Calculations on TmAu intermetallic (Cmcm) with r2SCAN yield a Vzz at the Au nucleus of 22.3 ×10²¹ V/m², an Au quadrupolar asymmetry parameter ηQ of 0.15, an absolute value of the nuclear quadrupole coupling constant of gold of 295 MHz and a highest-frequency Au NQR line of 148 MHz.
Calculations on the 193Ir Mössbauer spectrum of silver iridium fluoride (AgIrF₆) (R-3) with r2SCAN yield a Mössbauer quadrupole splitting of iridium of 5.58 mm/s, a Vzz at the Ir nucleus of 36.0 ×10²¹ V/m² and an Ir quadrupolar asymmetry parameter ηQ of 0.15.
With r2SCAN+rVV10, we obtain for the 197Au Mössbauer spectrum of silver gold telluride (AgAuTe₂) (Immm) a Mössbauer quadrupole splitting of gold of 2.23 mm/s, a Vzz at the Au nucleus of 20.7 ×10²¹ V/m² and an Au quadrupolar asymmetry parameter ηQ of 0.31.
Calculations on Al on Ge's site in Y4GeO8 (Pnma) (in the growth that favours it most) with r2SCAN with HSE06 band edges (remark: further charges may be stable) yield a formation energy for EF in the middle of the band gap of -0.05 eV.
Calculations on Nb2PtZn3 (P63/mmc) with r2SCAN yield a Vzz at the Pt nucleus of 8.82 ×10²¹ V/m² and a Pt quadrupolar asymmetry parameter ηQ of 0.00.
With HSE06+SOC, we obtain for p-type carriers in Li₂B₂Se₅ (C2/c) a maximum PF/τ at 300 K of 9.4 ×10¹⁰ W/(m K² s), a maximum PF/τ at 600 K of 18 ×10¹⁰ W/(m K² s) and a maximum PF/τ at 900 K of 25 ×10¹⁰ W/(m K² s).
Calculations on the 193Ir Mössbauer spectrum of Li3IrH6 (Pnma) with r2SCAN yield a Mössbauer quadrupole splitting of iridium of 0.63 mm/s, a Vzz at the Ir nucleus of 4.03 ×10²¹ V/m² and an Ir quadrupolar asymmetry parameter ηQ of 0.29.
With r2SCAN+U+rVV10, we obtain for Co(SO₄)₂ (C2/m) (temp. 300 K) a κ_lat of 6.2 W/m-K, a lattice thermal conductivity κl in the absence of isotopic disorder of 6.2 W/m-K, a κph with boundary scattering for 100 nm grains of 5.1 W/m-K, a lattice thermal diffusivity of 2.9 mm²/s and an anharmonic phonon linewidth as a percentage of phonon frequency (weighted by heat capacity) of 1.5.
Calculations on α-FeP4 (P21/c) with r2SCAN+SOC (remark: The undoped crystal's own electrons and holes change the coefficient by 10 μV/K or more up to 10¹⁸ per cm³ at 900 K, and the second set's often at heavier doping and lower temperature too. Those values hang on the gap, and on giving electrons and holes the same relaxation time. r2SCAN usually makes a gap too narrow) yield a Seebeck coefficient S of the undoped material at 600 K of -276 μV K⁻¹.
Calculations on sodium magnesium antimonide (NaMgSb) (P4/nmm) with r2SCAN+SOC yield an intrinsic S at T = 600 K (DOS scattering model) of 10 μV K⁻¹.
Calculations on Ti₂FePd intermetallic (P4/mmm) with r2SCAN+SOC yield an orbital contribution to the Fe magnetic moment with spins oriented along the c axis of 0.030 Bohr magnetons and a mL(Fe) with spins along the a direction of 0.031 Bohr magnetons.
Calculations on cubic Zr₃N₄ (temp. 300 K) with r2SCAN yield a frequency ω at which the normalized cumulative κL of 100 nm grains reaches 50% of 120 1/cm and a frequency ω at which the normalized cumulative κL of 100 nm grains reaches 90% of 289 1/cm.